First-principles data

1. amorphous InGaZnO4 (cooled at 270 K/ps), Ga atom (neighbours O at 1.88, 1.94, 2.02 and 2.05 Å; H at 1.59 Å; nearest metal Ga at 3.02 Å; 1.59 Å from the defect) at an O vacancy holding one H (charge -1; as H on metal; the missing O was bonded to 2 In and 2 Ga; nearest metals Ga at 1.8 Å, Ga at 2.3 Å, In at 2.5 Å, Zn at 3.4 Å and In at 3.5 Å): r²SCAN ΔSCF (remark: not checked against measurements; a learned potential made the glass; the structure isn't a minimum in HSE06; it may ionize in a larger cell; metals trap two of the electrons, and in HSE06 such forms are almost never as stable as charge +1; includes a lasting rearrangement of the glass; without the cell's charged background, about 0.2 eV higher per unit of positive charge) Ga 2p BE shift vs. mean Ga BE of the defect-free film -0.14 eV